Computed values

- monoclinic Sr$_4$Cu$_2$Al$_3$ (No. 12): r2SCAN reflectivity (450 nm) 47 %, reflectivity (550 nm) 55 %, reflectivity (633 nm) 61 %, reflectivity (650 nm) 62 %
- orthorhombic La$_2$In (No. 63): r2SCAN reflectivity (450 nm) 62 %, reflectivity (550 nm) 64 %, reflectivity (633 nm) 64 %, reflectivity (650 nm) 63 %
- monoclinic Nb$_2$Rh$_4$Zn$_3$ (No. 12): r2SCAN reflectivity (450 nm) 56 %, reflectivity (550 nm) 56 %, reflectivity (633 nm) 57 %, reflectivity (650 nm) 57 %
- CaMg2Ni (Cmcm): r2SCAN reflectivity (450 nm) 69 %, reflectivity (550 nm) 68 %, reflectivity (633 nm) 66 %, reflectivity (650 nm) 65 %
- tetragonal Mg$_3$Rh$_2$ (No. 139): r2SCAN reflectivity (450 nm) 51 %, reflectivity (550 nm) 54 %, reflectivity (633 nm) 56 %, reflectivity (650 nm) 58 %
- tetragonal SrPdPtGa$_2$ (No. 129): r2SCAN reflectivity (450 nm) 56 %, reflectivity (550 nm) 66 %, reflectivity (633 nm) 72 %, reflectivity (650 nm) 73 %
- orthorhombic Mg$_2$Cu$_3$ (No. 64): r2SCAN reflectivity (450 nm) 64 %, reflectivity (550 nm) 79 %, reflectivity (633 nm) 85 %, reflectivity (650 nm) 85 %
- tetragonal Y$_4$Ru$_3$Pd (No. 123): r2SCAN reflectivity (450 nm) 42 %, reflectivity (550 nm) 43 %, reflectivity (633 nm) 54 %, reflectivity (650 nm) 56 %
- tetragonal BaCaBi (No. 139): r²SCAN+rVV10 reflectivity (450 nm) 41 %, reflectivity (550 nm) 37 %, reflectivity (633 nm) 34 %, reflectivity (650 nm) 33 %
- trigonal SrSnGe (No. 156): r2SCAN reflectivity (450 nm) 50 %, reflectivity (550 nm) 50 %, reflectivity (633 nm) 49 %, reflectivity (650 nm) 48 %
- rhombohedral Y$_3$Zn$_2$Al$_7$ (No. 166): r2SCAN reflectivity (450 nm) 61 %, reflectivity (550 nm) 63 %, reflectivity (633 nm) 64 %, reflectivity (650 nm) 64 %
- LaRhAu2 (I4/mmm): r2SCAN reflectivity (450 nm) 51 %, reflectivity (550 nm) 51 %, reflectivity (633 nm) 55 %, reflectivity (650 nm) 55 %
- ScZrCSe (P-6m2): r2SCAN reflectivity (450 nm) 40 %, reflectivity (550 nm) 42 %, reflectivity (633 nm) 38 %, reflectivity (650 nm) 40 %
- Ru2HfGa (P4/mmm): r2SCAN reflectivity (450 nm) 44 %, reflectivity (550 nm) 43 %, reflectivity (633 nm) 39 %, reflectivity (650 nm) 38 %
- SrPdZn2Al (Imm2): r2SCAN reflectivity (450 nm) 69 %, reflectivity (550 nm) 78 %, reflectivity (633 nm) 78 %, reflectivity (650 nm) 78 %
- orthorhombic Co$_5$In (No. 65): r2SCAN reflectivity (450 nm) 50 %, reflectivity (550 nm) 61 %, reflectivity (633 nm) 67 %, reflectivity (650 nm) 67 %
- hexagonal Y$_2$PdSi$_3$ (No. 191): r2SCAN reflectivity (450 nm) 45 %, reflectivity (550 nm) 52 %, reflectivity (633 nm) 52 %, reflectivity (650 nm) 52 %
- tetragonal SrPt$_2$Zn$_2$ (No. 139): r2SCAN reflectivity (450 nm) 52 %, reflectivity (550 nm) 65 %, reflectivity (633 nm) 73 %, reflectivity (650 nm) 74 %
- rhombohedral Ti$_5$In$_2$C$_3$ (No. 166): r2SCAN reflectivity (450 nm) 48 %, reflectivity (550 nm) 49 %, reflectivity (633 nm) 51 %, reflectivity (650 nm) 51 %
- tetragonal LaAlSn$_2$ (No. 123): r2SCAN reflectivity (450 nm) 66 %, reflectivity (550 nm) 68 %, reflectivity (633 nm) 72 %, reflectivity (650 nm) 74 %
- monoclinic PdPt$_2$Ag$_6$ (No. 12): r2SCAN reflectivity (450 nm) 57 %, reflectivity (550 nm) 57 %, reflectivity (633 nm) 56 %, reflectivity (650 nm) 56 %
- monoclinic Y$_2$TaC$_2$ (No. 15): r2SCAN reflectivity (450 nm) 34 %, reflectivity (550 nm) 33 %, reflectivity (633 nm) 36 %, reflectivity (650 nm) 38 %
- tetragonal YbOs$_2$Si$_2$ (No. 139): r2SCAN reflectivity (450 nm) 35 %, reflectivity (550 nm) 37 %, reflectivity (633 nm) 44 %, reflectivity (650 nm) 44 %
- TaGeAs (P4/nmm): r2SCAN reflectivity (450 nm) 49 %, reflectivity (550 nm) 47 %, reflectivity (633 nm) 48 %, reflectivity (650 nm) 47 %